Relaxed structures from a DFT study of Hf on Si's site near the interface of HfO2 on Si(001)

They can include metastable forms and reference structures, such as a clean host or a free molecule. Learned potentials proposed many of the starting structures, and made any amorphous part.

A periodic cell (H4Hf40O90Si103, charge -4), relaxed in r2SCAN:
237
Lattice="10.8885 0 0 0 10.8885 0 -0.3885 -0.5417 31.6355" pbc="T T T"
O 1.299 9.319 0.12
O 1.171 4.12 0.226
Si 7.577 8.323 0.376
Si 0.133 10.45 0.414
Si 5.293 10.653 0.422
Si 2.379 3.044 0.549
Si 7.393 3.16 0.728
Si 5.797 4.951 0.728
Si 10.843 5.147 0.657
Si 2.34 8.189 0.711
Si 1.205 1.282 1.686
Si 9.281 9.415 1.651
Si 6.492 1.29 1.8
Si 9.272 3.983 1.916
Si 3.943 4.084 1.921
Si 6.65 6.762 1.91
Si 3.88 9.464 1.898
Si 1.075 6.714 1.974
Si 7.975 10.81 3.025
Si 10.678 2.543 3.14
Si 2.513 -0.012 3.185
Si 2.533 5.413 3.236
Si 5.219 8.079 3.237
Si 10.545 8.094 3.201
Si 5.176 2.607 3.255
Si 8.023 5.441 3.276
Si 9.319 1.176 4.498
Si 1.171 3.969 4.525
Si 1.103 9.476 4.521
Si 6.627 9.504 4.506
Si 3.843 1.281 4.641
Si 6.602 4.021 4.552
Si 3.816 6.762 4.617
Si 9.316 6.744 4.707
Si 7.958 2.542 5.819
Si 5.25 -0.071 5.922
Si 10.71 5.33 5.941
Si 5.165 5.361 5.892
Si 2.458 8.123 5.943
Si 10.653 -0.097 5.951
Si 2.502 2.653 5.965
Si 7.908 8.119 5.962
Si 9.417 3.744 7.16
Si 6.377 6.838 7.218
Si 1.162 1.265 7.308
Si 6.608 1.295 7.302
Si 3.883 4.015 7.333
Si 1.143 6.721 7.347
Si 3.849 9.495 7.286
Si 9.303 9.435 7.354
Hf 8.533 5.889 8.177
Si 2.561 -0.024 8.663
Si 7.985 -0.031 8.689
Si 10.759 2.632 8.697
Si 5.359 2.757 8.688
Si 2.564 5.41 8.704
Si 10.677 8.086 8.743
Si 5.185 8.177 8.687
Si 6.888 4.312 9.788
Si 3.934 1.352 10.015
Si 1.216 9.489 10.041
Si 9.351 1.343 10.059
Si 1.2 4.047 10.075
Si 3.939 6.762 10.086
Si 6.608 9.496 10.054
Si 9.45 6.806 10.37
Si 8.019 2.85 11.291
Si 5.415 5.388 11.326
Si -0.129 -0.006 11.376
Si 5.248 -0.008 11.401
Si 2.586 2.687 11.414
Si 2.576 8.138 11.417
Si 7.947 8.175 11.478
Si -0.039 5.402 11.553
Si 6.605 1.501 12.607
Si 4.026 4.045 12.713
Si 9.365 9.56 12.691
Si 1.22 1.335 12.811
Si 9.394 4.056 12.83
Si 6.639 6.737 12.84
Si 3.906 9.505 12.814
Si 1.347 6.761 12.862
Si 8.002 0.151 13.806
Si -0.172 8.155 13.952
Si 5.297 2.703 14.132
Si 2.78 5.403 14.121
Si 2.557 -0.016 14.203
Si -0.084 2.741 14.194
Si 8.032 5.389 14.217
Si 5.25 8.104 14.16
Si 6.704 9.664 15.132
Si 9.248 1.372 15.336
Si 9.512 6.792 15.414
Si 1.124 9.436 15.428
Si 1.382 4.126 15.526
Si 3.991 1.316 15.583
Si 6.616 4.031 15.604
Si 3.99 6.726 15.681
Si 8.147 8.385 16.36
Si 10.34 -0.266 16.505
Si 2.022 7.636 16.614
Si 5.588 0.01 16.734
Si 0.389 5.905 16.676
Si 7.689 2.323 16.79
Si 2.961 2.995 16.886
Si 5.196 5.206 17.095
O 9.198 9.513 17.2
O 7.038 7.683 17.307
O 6.646 1.137 17.369
O 4.089 4.024 17.652
O 10.629 0.436 18.002
H 8.363 2.892 17.989
H 2.234 8.103 18.009
O 5.051 9.899 17.978
O 0.004 5.429 18.199
O 2.408 2.369 18.326
O 5.815 5.766 18.533
Hf 6.012 8.014 18.964
Hf 9.247 10.243 19.257
Hf 1.008 1.403 19.41
O 7.727 9.006 19.413
O 1.701 10.314 19.545
O 3.943 7.904 19.581
Hf 3.709 10.006 19.673
O 10.598 2.854 19.776
O 8.101 0.904 19.877
O 4.325 1.085 19.939
Hf 10.145 4.88 19.919
O 8.611 6.182 19.858
O 5.971 3.029 20.039
Hf 3.926 3.193 20.098
O 10.124 8.772 20.3
Hf 6.84 4.992 20.399
O 2.485 4.588 20.463
O 8.513 3.796 20.604
O 5.496 9.775 20.642
O 6.533 7.157 20.722
O 10.504 0.399 20.765
Hf 6.255 0.947 20.751
O 4.823 5.096 21.017
O 2.079 1.987 21.052
Hf 3.361 6.644 21.116
Hf 8.388 7.871 21.155
Hf 9.232 2.039 21.336
O 0.353 5.295 21.53
Hf 0.876 9.61 21.457
O 1.532 7.669 21.568
O 2.971 10.091 21.628
O 7.633 9.915 21.902
O 7.347 1.967 22.168
O 4.023 2.932 22.191
Hf 1.688 3.824 22.251
O 4.44 7.685 22.327
O 9.153 6.38 22.429
O -0.214 2.844 22.547
O 6.909 4.979 22.468
O 5.266 0.538 22.639
Hf 3.22 0.913 22.697
Hf 5.709 9.148 22.736
O 3.046 5.456 22.924
O 10.202 8.76 22.861
Hf 0.179 6.783 22.986
O 1.081 -0.222 23.249
Hf 5.025 4.547 23.178
O 7.415 7.977 23.246
O 9.229 0.786 23.42
O 2.057 2.282 23.668
Hf 8.632 9.769 23.713
Hf 7.844 6.023 24.008
Hf 0.225 1.506 24.071
Hf 6.811 1.507 24.075
O 0.876 5.063 24.058
O 5.99 3.254 24.34
O 1.663 7.747 24.334
O 6.668 10.378 24.421
O 3.325 -0.213 24.467
O 5.738 6 24.509
O 9.955 6.673 24.841
O 4.973 8.61 24.751
Hf 2.631 6.005 24.949
O 3.678 4.253 25.098
O 8.557 4.434 25.224
Hf 1.672 9.604 25.242
O 0.266 2.885 25.533
O 5.151 1.367 25.616
O 8.835 9.627 25.711
O 0.744 0.431 25.782
O 7.991 1.523 25.778
Hf 10.535 4.831 25.773
O 7.668 7.06 25.836
Hf 4.785 10.299 25.887
Hf 5.692 7.276 26.087
Hf 4.385 3.009 26.426
O 3.682 6.853 26.48
O 1.435 5.692 26.557
Hf 9.433 7.792 26.567
O 0.347 8.752 26.681
O 3.05 9.528 26.765
Hf 7.82 3.283 26.866
O 5.964 4.17 26.899
O 6.218 9.201 27.056
Hf 8.009 -0.148 27.334
Hf 0.489 1.84 27.352
O 2.521 2.696 27.356
O 9.801 3.401 27.357
O 9.909 6.015 27.515
O 9.824 0.516 27.857
O 4.512 0.314 27.954
O 7.116 1.684 28.051
Hf 2.415 6.7 28.146
O 6.125 6.723 28.1
O 8.928 8.914 28.215
O 1.442 0.239 28.541
O 3.714 5.26 28.645
O 7.848 4.32 28.743
Hf -0.069 9.741 28.708
O 4.757 2.933 28.779
Hf 3.117 9.952 28.818
Hf 5.883 4.883 28.903
Hf 10.135 4.645 29.029
O 1.612 8.483 28.972
O 0.55 2.987 29.085
O 4.265 8.326 29.134
O 6.924 -0.482 29.203
Hf 2.524 3.618 29.181
O 1.245 5.385 29.185
Hf 6.273 8.454 29.208
Hf 5.655 1.153 29.318
O 7.407 7.3 30.462
O 10.213 10.255 30.517
O 4.37 -0.133 30.586
O 2.768 2.399 30.739
O 5.337 4.863 30.794
H 7.179 2.276 30.858
O 9.772 5.1 30.902
H 2.605 6.975 31.18
O 5.996 8.945 31.502

A periodic cell (H4Hf40O90Si103, charge -4), relaxed in r2SCAN:
237
Lattice="10.8885 0 0 0 10.8885 0 -0.3885 -0.5417 31.6355" pbc="T T T"
O 1.272 9.292 0.123
O 1.175 4.117 0.26
Si 7.57 8.321 0.383
Si 0.128 10.443 0.411
Si 5.291 10.664 0.424
Si 2.391 3.044 0.565
Si 7.391 3.143 0.723
Si 5.794 4.936 0.722
Si 10.839 5.144 0.669
Si 2.335 8.182 0.708
Si 1.215 1.27 1.683
Si 9.278 9.409 1.666
Si 6.483 1.295 1.824
Si 9.256 3.981 1.925
Si 6.645 6.741 1.916
Si 3.87 9.472 1.889
Si 3.957 4.077 1.953
Si 1.078 6.711 1.985
Si 10.676 2.55 3.126
Si 7.948 10.797 3.054
Si 2.507 -0.019 3.201
Si 5.218 8.078 3.224
Si 10.563 8.107 3.217
Si 5.203 2.629 3.316
Si 2.522 5.39 3.257
Si 8.014 5.435 3.318
Si 9.322 1.184 4.489
Si 1.134 3.963 4.521
Si 1.091 9.493 4.549
Si 6.621 9.464 4.511
Si 3.845 1.275 4.644
Si 6.596 4.06 4.625
Si 3.77 6.809 4.603
Si 9.34 6.755 4.697
Si 5.253 -0.101 5.907
Si 8.089 2.502 5.91
Si 2.479 2.653 5.946
Si 10.709 5.314 5.942
Si 5.115 5.472 5.87
Si 10.625 -0.094 5.97
Si 2.425 8.134 5.968
Si 7.9 8.104 5.958
Si 6.618 1.205 7.307
Si 1.127 1.282 7.307
Si 3.83 4.018 7.314
Si 9.345 4.002 7.323
Si 6.616 6.723 7.345
Si 3.869 9.458 7.291
Si 1.12 6.704 7.358
Si 9.284 9.412 7.365
Hf 6.727 4.126 7.507
Si 2.454 -0.132 8.629
Si 5.242 8.11 8.639
Si 7.981 -0.06 8.723
Si 5.168 2.568 8.715
Si 10.716 2.678 8.664
Si 2.556 5.405 8.714
Si 10.513 7.92 8.74
Si 3.789 1.219 10.024
Si 9.357 1.358 10.049
Si 7.36 4.752 9.973
Si 1.103 9.367 9.997
Si 1.177 4.037 10.076
Si 3.969 6.751 10.067
Si 6.594 9.451 10.061
Si 9.136 6.517 10.208
Si -0.125 -0.022 11.347
Si 8.1 2.91 11.313
Si 5.496 5.458 11.344
Si 5.242 -0.024 11.39
Si 2.576 2.69 11.414
Si 2.575 8.128 11.375
Si -0.13 5.409 11.501
Si 7.953 8.105 11.454
Si 6.611 1.538 12.553
Si 9.363 9.526 12.64
Si 4.068 4.051 12.671
Si 1.222 1.324 12.81
Si 1.308 6.759 12.787
Si 3.897 9.49 12.806
Si 9.442 4.038 12.891
Si 6.629 6.79 12.909
Si 7.993 0.144 13.754
Si -0.168 8.158 13.949
Si 5.319 2.707 14.126
Si 2.766 5.409 14.066
Si 2.564 -0.017 14.2
Si -0.051 2.718 14.238
Si 8.038 5.391 14.222
Si 5.234 8.135 14.208
Si 6.71 9.694 15.139
Si 9.238 1.343 15.312
Si 9.511 6.792 15.416
Si 1.136 9.433 15.429
Si 1.414 4.125 15.524
Si 3.998 1.325 15.572
Si 6.63 4.036 15.609
Si 3.965 6.72 15.674
Si 8.15 8.392 16.355
Si 10.347 -0.27 16.506
Si 2.015 7.627 16.627
Si 5.597 0.035 16.744
Si 0.39 5.896 16.673
Si 7.698 2.318 16.784
Si 2.975 2.998 16.89
Si 5.198 5.211 17.093
O 9.21 9.507 17.205
O 7.033 7.7 17.3
O 6.644 1.159 17.4
O 4.11 4.015 17.667
O 10.628 0.447 17.999
H 8.409 2.878 17.967
H 2.224 8.095 18.022
O 5.054 9.913 17.98
O 0.007 5.415 18.196
O 2.415 2.373 18.327
O 5.818 5.78 18.531
Hf 6.016 8.023 18.963
Hf 9.252 10.246 19.256
Hf 1.011 1.408 19.407
O 7.732 9.012 19.414
O 1.704 10.319 19.542
O 3.947 7.913 19.582
Hf 3.713 10.014 19.671
O 10.603 2.858 19.781
O 8.108 0.908 19.88
O 4.327 1.094 19.942
Hf 10.148 4.884 19.919
O 8.616 6.188 19.857
O 5.975 3.037 20.041
Hf 3.929 3.201 20.087
O 10.13 8.777 20.299
Hf 6.843 5.001 20.396
O 2.489 4.593 20.462
O 8.515 3.801 20.601
O 5.501 9.785 20.642
Hf 6.259 0.959 20.746
O 6.538 7.166 20.722
O 10.51 0.403 20.766
O 4.827 5.104 21.014
O 2.081 1.992 21.051
Hf 3.365 6.65 21.114
Hf 8.393 7.877 21.155
Hf 9.237 2.045 21.335
O 0.357 5.298 21.53
Hf 0.88 9.615 21.457
O 1.535 7.674 21.569
O 2.972 10.1 21.628
O 7.64 9.915 21.903
O 7.352 1.973 22.167
O 4.025 2.94 22.188
Hf 1.694 3.827 22.249
O 4.443 7.692 22.326
O 9.156 6.382 22.429
O -0.21 2.847 22.55
O 6.912 4.985 22.466
O 5.272 0.546 22.638
Hf 3.228 0.922 22.692
Hf 5.715 9.153 22.732
O 3.05 5.461 22.923
O 10.204 8.761 22.859
Hf 0.182 6.786 22.985
Hf 5.029 4.55 23.175
O 7.418 7.98 23.249
O 1.079 -0.223 23.255
O 9.23 0.79 23.424
O 2.061 2.284 23.669
Hf 8.637 9.772 23.714
Hf 7.847 6.027 24.007
Hf 0.229 1.509 24.072
Hf 6.817 1.511 24.072
O 0.88 5.066 24.059
O 5.997 3.259 24.336
O 1.666 7.75 24.336
O 6.671 10.382 24.421
O 3.328 -0.209 24.465
O 5.74 6.003 24.508
O 9.959 6.676 24.842
O 4.977 8.614 24.75
Hf 2.636 6.007 24.947
O 3.68 4.255 25.098
O 8.561 4.437 25.225
Hf 1.677 9.61 25.239
O 0.268 2.887 25.534
O 5.154 1.372 25.614
O 8.839 9.63 25.713
O 0.749 0.435 25.785
O 7.993 1.525 25.781
Hf 10.539 4.834 25.772
O 7.671 7.061 25.837
Hf 4.791 10.304 25.884
Hf 5.695 7.28 26.085
Hf 4.385 3.011 26.427
O 3.684 6.857 26.48
O 1.438 5.694 26.557
Hf 9.435 7.794 26.567
O 0.351 8.754 26.685
O 3.056 9.531 26.764
Hf 7.824 3.287 26.865
O 5.966 4.172 26.898
O 6.223 9.206 27.055
Hf 8.012 -0.144 27.334
Hf 0.492 1.843 27.354
O 2.522 2.699 27.357
O 9.803 3.403 27.36
O 9.913 6.017 27.516
O 9.828 0.517 27.858
O 4.515 0.321 27.952
O 7.122 1.69 28.055
Hf 2.411 6.7 28.142
O 6.128 6.728 28.1
O 8.929 8.915 28.217
O 1.445 0.241 28.545
O 3.715 5.267 28.647
O 7.85 4.326 28.744
Hf -0.065 9.742 28.707
O 4.757 2.937 28.775
Hf 3.122 9.956 28.814
Hf 5.885 4.887 28.899
Hf 10.136 4.646 29.031
O 1.62 8.485 28.975
O 0.553 2.989 29.091
O 4.277 8.339 29.144
O 6.926 -0.477 29.204
Hf 2.527 3.623 29.183
O 1.246 5.387 29.186
Hf 6.281 8.459 29.206
Hf 5.657 1.158 29.316
O 7.402 7.302 30.47
O 10.211 10.255 30.516
O 4.373 -0.122 30.588
O 2.775 2.42 30.751
O 5.338 4.853 30.791
H 7.193 2.276 30.858
O 9.778 5.093 30.909
H 2.607 6.961 31.185
O 6.002 8.957 31.522

A periodic cell (H4Hf40O90Si103, charge -3, net moment 1 μB), relaxed in r2SCAN:
237
Lattice="10.8885 0 0 0 10.8885 0 -0.3885 -0.5417 31.6355" pbc="T T T"
O 1.303 9.32 0.129
O 1.168 4.117 0.236
Si 7.586 8.324 0.372
Si 0.135 10.449 0.409
Si 5.304 10.657 0.418
Si 2.38 3.043 0.543
Si 7.403 3.159 0.727
Si 5.8 4.95 0.725
Si 10.841 5.148 0.653
Si 2.346 8.187 0.705
Si 1.207 1.282 1.684
Si 9.286 9.414 1.655
Si 6.497 1.294 1.805
Si 9.275 3.984 1.921
Si 3.944 4.081 1.919
Si 6.653 6.763 1.909
Si 3.886 9.465 1.893
Si 1.079 6.713 1.969
Si 7.974 10.807 3.034
Si 10.685 2.546 3.145
Si 2.516 -0.014 3.185
Si 2.532 5.41 3.235
Si 5.227 8.083 3.24
Si 10.557 8.098 3.205
Si 5.18 2.612 3.26
Si 8.024 5.44 3.283
Si 9.32 1.18 4.496
Si 1.175 3.971 4.526
Si 1.11 9.479 4.522
Si 6.629 9.505 4.511
Si 3.844 1.283 4.638
Si 6.603 4.023 4.556
Si 3.817 6.763 4.61
Si 9.321 6.747 4.703
Si 7.957 2.545 5.816
Si 5.253 -0.068 5.922
Si 10.656 -0.096 5.946
Si 10.715 5.331 5.938
Si 5.166 5.363 5.888
Si 2.46 8.125 5.941
Si 2.503 2.657 5.963
Si 7.91 8.123 5.958
Si 9.416 3.748 7.156
Si 6.376 6.841 7.212
Si 1.162 1.269 7.304
Si 6.609 1.298 7.3
Si 3.885 4.019 7.33
Si 1.147 6.723 7.345
Si 3.851 9.497 7.283
Si 9.305 9.44 7.352
Hf 8.532 5.893 8.163
Si 2.562 -0.018 8.654
Si 7.986 -0.027 8.685
Si 10.76 2.637 8.69
Si 5.362 2.763 8.683
Si 2.565 5.412 8.699
Si 10.68 8.09 8.74
Si 5.188 8.181 8.682
Si 6.89 4.318 9.781
Si 3.936 1.359 10.005
Si 1.219 9.496 10.029
Si 6.609 9.5 10.047
Si 9.351 1.347 10.051
Si 1.199 4.051 10.066
Si 3.94 6.764 10.078
Si 9.445 6.809 10.357
Si 8.02 2.853 11.284
Si 5.416 5.392 11.318
Si -0.127 0 11.366
Si 5.249 -0.001 11.392
Si 2.587 2.691 11.406
Si 2.579 8.144 11.404
Si -0.048 5.405 11.54
Si 7.946 8.171 11.469
Si 6.611 1.502 12.6
Si 4.021 4.057 12.705
Si 9.365 9.56 12.674
Si 1.223 1.337 12.802
Si 9.39 4.059 12.822
Si 6.636 6.738 12.834
Si 1.337 6.77 12.838
Si 3.906 9.51 12.803
Si 8.007 0.149 13.808
Si 10.712 8.157 13.956
Si 5.297 2.709 14.126
Si 2.767 5.416 14.116
Si 2.559 -0.013 14.199
Si -0.085 2.743 14.186
Si 8.028 5.389 14.213
Si 5.247 8.109 14.154
Si 6.707 9.659 15.131
Si 9.254 1.373 15.335
Si 9.504 6.788 15.416
Si 1.128 9.438 15.429
Si 1.377 4.125 15.518
Si 3.989 1.321 15.575
Si 6.615 4.036 15.604
Si 3.981 6.739 15.676
Si 8.142 8.382 16.377
Si 10.341 -0.265 16.521
Si 2.015 7.637 16.631
Si 5.585 0.01 16.738
Si 0.383 5.896 16.687
Si 7.69 2.326 16.796
Si 2.956 2.994 16.891
Si 5.19 5.214 17.1
O 9.198 9.512 17.201
O 7.023 7.688 17.31
O 6.649 1.136 17.362
O 4.082 4.029 17.637
O 10.622 0.439 18.01
H 8.362 2.89 17.997
H 2.21 8.092 18.031
O 5.044 9.903 17.974
O 0.006 5.426 18.207
O 2.401 2.366 18.321
O 5.805 5.769 18.536
Hf 6.007 8.016 18.984
Hf 9.247 10.243 19.272
Hf 1.008 1.407 19.423
O 7.729 9.003 19.413
O 1.697 10.313 19.543
O 3.938 7.903 19.579
Hf 3.704 10.008 19.679
O 10.595 2.853 19.779
O 8.1 0.905 19.88
O 4.328 1.082 19.936
Hf 10.14 4.878 19.932
O 8.606 6.178 19.855
O 5.974 3.028 20.037
Hf 3.931 3.191 20.123
O 10.126 8.768 20.301
Hf 6.84 4.987 20.41
O 2.485 4.584 20.468
O 8.514 3.795 20.617
O 5.498 9.766 20.635
O 6.533 7.154 20.73
O 10.503 0.397 20.77
Hf 6.255 0.94 20.755
O 4.823 5.09 21.023
O 2.083 1.985 21.057
Hf 3.357 6.64 21.12
Hf 8.391 7.869 21.16
Hf 9.229 2.035 21.348
O 0.353 5.294 21.533
Hf 0.875 9.606 21.461
O 1.532 7.666 21.57
O 2.97 10.089 21.629
O 7.635 9.912 21.899
O 7.34 1.964 22.172
O 4.031 2.922 22.2
Hf 1.685 3.824 22.26
O 4.438 7.683 22.326
O 9.152 6.375 22.426
O 6.909 4.972 22.474
O 5.263 0.524 22.639
O -0.214 2.843 22.551
Hf 3.217 0.905 22.708
Hf 5.71 9.141 22.739
O 3.045 5.454 22.926
O 10.201 8.757 22.859
Hf 0.177 6.781 22.99
Hf 5.025 4.545 23.188
O 7.418 7.977 23.247
O 1.082 -0.224 23.251
O 9.23 0.785 23.415
O 2.056 2.279 23.672
Hf 8.632 9.769 23.715
Hf 7.845 6.022 24.01
Hf 0.224 1.503 24.075
Hf 6.806 1.504 24.08
O 0.876 5.06 24.059
O 1.659 7.745 24.336
O 5.989 3.253 24.355
O 6.671 10.374 24.423
O 3.321 -0.22 24.473
O 5.738 5.999 24.509
O 9.953 6.67 24.841
O 4.974 8.607 24.75
Hf 2.63 6.004 24.95
O 3.676 4.253 25.095
O 8.556 4.432 25.222
Hf 1.671 9.6 25.248
O 0.265 2.881 25.535
O 5.148 1.36 25.611
O 8.842 9.626 25.711
O 0.74 0.425 25.784
O 7.993 1.521 25.776
Hf 10.533 4.827 25.772
O 7.667 7.057 25.837
Hf 4.786 10.293 25.889
Hf 5.69 7.272 26.088
Hf 4.386 3.007 26.419
O 3.679 6.85 26.482
O 1.432 5.687 26.556
Hf 9.429 7.788 26.569
O 0.348 8.744 26.692
O 3.052 9.52 26.769
Hf 7.817 3.284 26.862
O 5.96 4.172 26.898
O 6.221 9.199 27.055
Hf 8.011 -0.146 27.33
Hf 0.488 1.837 27.354
O 2.521 2.696 27.351
O 9.796 3.397 27.357
O 9.907 6.01 27.514
O 9.824 0.512 27.859
O 4.51 0.315 27.951
O 7.113 1.686 28.046
Hf 2.4 6.693 28.142
O 6.125 6.723 28.1
O 8.923 8.91 28.216
O 1.442 0.235 28.543
O 7.845 4.32 28.742
O 3.709 5.265 28.653
Hf -0.068 9.736 28.704
O 4.754 2.936 28.777
Hf 3.118 9.948 28.817
Hf 5.88 4.883 28.898
Hf 10.128 4.64 29.026
O 1.619 8.479 28.979
O 0.549 2.984 29.086
O 6.926 -0.476 29.202
Hf 2.523 3.617 29.174
O 1.238 5.381 29.185
O 4.287 8.344 29.153
Hf 6.29 8.456 29.199
Hf 5.652 1.154 29.308
O 7.417 7.3 30.464
O 10.211 10.249 30.516
O 4.377 -0.119 30.596
O 2.768 2.401 30.737
O 5.341 4.859 30.795
H 7.197 2.28 30.864
O 9.764 5.096 30.904
H 2.611 6.97 31.179
O 6.014 8.953 31.517

A periodic cell (H4Hf40O90Si103, charge -3, net moment 1 μB), relaxed in r2SCAN:
237
Lattice="10.8885 0 0 0 10.8885 0 -0.3885 -0.5417 31.6355" pbc="T T T"
O 1.276 9.294 0.125
O 1.173 4.112 0.269
Si 7.583 8.326 0.386
Si 0.131 10.445 0.406
Si 5.305 10.671 0.427
Si 2.393 3.042 0.561
Si 7.399 3.144 0.731
Si 5.798 4.937 0.723
Si 10.84 5.144 0.667
Si 2.34 8.182 0.7
Si 1.22 1.27 1.68
Si 9.287 9.416 1.671
Si 6.49 1.301 1.838
Si 9.259 3.985 1.932
Si 3.96 4.076 1.95
Si 6.651 6.743 1.916
Si 3.875 9.474 1.882
Si 1.083 6.712 1.978
Si 10.686 2.55 3.127
Si 7.955 10.797 3.066
Si 2.513 -0.019 3.198
Si 5.225 8.084 3.218
Si 10.573 8.109 3.216
Si 5.204 2.633 3.324
Si 2.525 5.391 3.253
Si 8.018 5.435 3.326
Si 9.336 1.183 4.487
Si 1.141 3.966 4.521
Si 1.103 9.49 4.544
Si 6.622 9.463 4.515
Si 3.844 1.279 4.645
Si 6.607 4.048 4.643
Si 3.777 6.813 4.589
Si 9.345 6.763 4.695
Si 5.254 -0.097 5.906
Si 8.093 2.511 5.893
Si 2.477 2.652 5.945
Si 10.714 5.321 5.936
Si 5.1 5.476 5.879
Si 10.636 -0.101 5.961
Si 2.434 8.134 5.963
Si 7.906 8.109 5.956
Si 6.622 1.218 7.293
Si 1.121 1.284 7.302
Si 3.818 4.027 7.306
Si 9.335 4.025 7.315
Si 6.609 6.731 7.334
Si 3.866 9.465 7.286
Si 1.123 6.71 7.35
Si 9.289 9.417 7.36
Hf 6.72 4.137 7.519
Si 2.447 -0.13 8.62
Si 10.704 2.683 8.647
Si 5.235 8.115 8.629
Si 7.986 -0.049 8.707
Si 5.168 2.57 8.711
Si 2.55 5.411 8.707
Si 10.512 7.92 8.728
Si 3.784 1.221 10.013
Si 9.359 1.362 10.039
Si 7.372 4.752 9.978
Si 1.098 9.366 9.986
Si 6.595 9.461 10.042
Si 1.167 4.039 10.06
Si 3.968 6.753 10.058
Si 9.139 6.521 10.201
Si -0.126 -0.018 11.334
Si 8.104 2.905 11.312
Si 5.496 5.456 11.329
Si 5.241 -0.02 11.376
Si 2.57 2.693 11.402
Si 2.573 8.132 11.366
Si 7.949 8.11 11.442
Si -0.131 5.41 11.492
Si 6.611 1.535 12.545
Si 9.364 9.53 12.625
Si 4.062 4.061 12.657
Si 1.216 1.328 12.799
Si 1.299 6.766 12.776
Si 3.896 9.497 12.793
Si 9.445 4.041 12.883
Si 6.621 6.791 12.893
Si 7.996 0.139 13.755
Si 10.715 8.161 13.95
Si 5.311 2.716 14.116
Si 2.756 5.414 14.065
Si 2.563 -0.016 14.192
Si -0.056 2.719 14.233
Si 8.032 5.393 14.215
Si 5.229 8.14 14.199
Si 6.71 9.687 15.137
Si 9.243 1.343 15.313
Si 9.504 6.79 15.413
Si 1.135 9.437 15.427
Si 1.405 4.122 15.521
Si 3.998 1.327 15.563
Si 6.625 4.04 15.605
Si 3.959 6.731 15.666
Si 8.144 8.388 16.372
Si 10.342 -0.27 16.52
Si 2.008 7.632 16.636
Si 5.592 0.03 16.746
Si 0.382 5.891 16.681
Si 7.699 2.323 16.787
Si 2.973 2.996 16.894
Si 5.193 5.215 17.099
O 9.205 9.505 17.208
O 7.017 7.703 17.303
O 6.646 1.157 17.383
O 4.1 4.022 17.652
O 10.623 0.445 18.005
H 8.405 2.88 17.973
H 2.204 8.081 18.037
O 5.046 9.917 17.977
O 0.008 5.417 18.201
O 2.411 2.364 18.321
O 5.809 5.781 18.532
Hf 6.01 8.023 18.982
Hf 9.251 10.246 19.271
Hf 1.012 1.409 19.419
O 7.733 9.008 19.414
O 1.701 10.316 19.542
O 3.942 7.911 19.579
Hf 3.709 10.015 19.68
O 10.601 2.856 19.781
O 8.106 0.909 19.881
O 4.332 1.089 19.941
Hf 10.145 4.881 19.929
O 8.612 6.183 19.854
O 5.979 3.034 20.039
Hf 3.935 3.197 20.115
O 10.131 8.772 20.302
Hf 6.844 4.994 20.408
O 2.489 4.588 20.467
O 8.517 3.799 20.614
O 5.502 9.773 20.637
O 6.537 7.16 20.729
O 10.509 0.4 20.77
Hf 6.26 0.948 20.754
O 4.827 5.096 21.021
O 2.085 1.989 21.056
Hf 3.362 6.646 21.119
Hf 8.395 7.873 21.16
Hf 9.235 2.04 21.347
O 0.357 5.297 21.533
Hf 0.879 9.61 21.462
O 1.536 7.67 21.572
O 2.972 10.095 21.63
O 7.64 9.915 21.901
O 7.346 1.969 22.172
O 4.033 2.929 22.199
Hf 1.69 3.826 22.257
O 4.442 7.689 22.326
O 9.156 6.378 22.427
O 6.912 4.979 22.472
O 5.269 0.531 22.64
O -0.209 2.846 22.553
Hf 3.223 0.912 22.705
Hf 5.715 9.147 22.738
O 3.05 5.458 22.926
O 10.205 8.76 22.859
Hf 0.181 6.785 22.989
Hf 5.03 4.548 23.185
O 7.422 7.98 23.249
O 1.084 -0.223 23.255
O 9.234 0.789 23.418
O 2.06 2.283 23.672
Hf 8.637 9.772 23.716
Hf 7.848 6.026 24.01
Hf 0.229 1.506 24.076
Hf 6.812 1.508 24.078
O 0.88 5.064 24.06
O 1.663 7.749 24.339
O 5.997 3.259 24.352
O 6.675 10.378 24.425
O 3.326 -0.216 24.473
O 5.74 6.003 24.51
O 9.957 6.673 24.842
O 4.978 8.611 24.752
Hf 2.635 6.007 24.948
O 3.68 4.255 25.096
O 8.56 4.435 25.223
Hf 1.677 9.605 25.248
O 0.269 2.884 25.537
O 5.152 1.366 25.611
O 8.848 9.628 25.713
O 0.746 0.429 25.788
O 7.997 1.524 25.777
Hf 10.536 4.829 25.772
O 7.67 7.06 25.839
Hf 4.793 10.299 25.887
Hf 5.693 7.276 26.089
Hf 4.386 3.009 26.423
O 3.682 6.853 26.484
O 1.435 5.688 26.555
Hf 9.433 7.79 26.569
O 0.354 8.745 26.698
O 3.059 9.524 26.771
Hf 7.82 3.288 26.861
O 5.961 4.176 26.9
O 6.228 9.205 27.055
Hf 8.016 -0.142 27.33
Hf 0.492 1.84 27.357
O 2.522 2.699 27.355
O 9.799 3.397 27.36
O 9.911 6.011 27.516
O 9.83 0.512 27.861
O 4.515 0.322 27.951
O 7.12 1.692 28.047
Hf 2.394 6.692 28.137
O 6.129 6.729 28.103
O 8.925 8.911 28.218
O 1.446 0.237 28.548
O 7.847 4.326 28.743
O 3.708 5.272 28.657
Hf -0.063 9.737 28.705
O 4.754 2.94 28.775
Hf 3.126 9.952 28.815
Hf 5.881 4.888 28.897
Hf 10.127 4.64 29.029
O 1.63 8.481 28.982
O 0.551 2.986 29.093
O 6.932 -0.47 29.203
Hf 2.525 3.622 29.179
O 1.236 5.382 29.187
O 4.306 8.364 29.17
Hf 6.303 8.463 29.201
Hf 5.657 1.16 29.308
O 7.416 7.306 30.478
O 10.208 10.253 30.516
O 4.391 -0.1 30.604
O 2.776 2.422 30.751
O 5.343 4.849 30.795
H 7.204 2.269 30.871
O 9.771 5.085 30.911
H 2.613 6.962 31.179
O 6.023 8.968 31.542
